[SevenNet-l3i5+D3(BJ) (machine-learned potential)] rhombohedral ZnSiN2 (zinc silicon nitride) (R3m), Cu_i (q = 0) center, 28-atom cell, from the pure elements: E_form = 3.33 eV
[DFT (PBEsol)] tetragonal Cu2NiSnSe4 (CNTSe) (I-4): D(E) averaged from about 0.4 eV below to about 0.4 eV above E_F = 0.593 states/eV per atom
[PBE+D3(BJ)] BaSnF4 (P4/nmm), sheet, 1 layer: cleaving energy = 0.27 J/m2
[r²SCAN+SOC] ε-tantalum nitride (P-62m), (10-10) slab, 7.4 Å film: computed energy band gap = 0.00 eV [measured: bulk TaN (ε, hexagonal, P-62m): band gap = 0 eV (a metal, no gap)]